{"compound": "oxygen adsorbed on Nb(110) after dosing 1000 L O₂ at 250 K", "method": "r²SCAN (VASP)", "adsorption energy of the last O atoms [eV]": -3.73, "mean O adsorption energy [eV]": -4.50}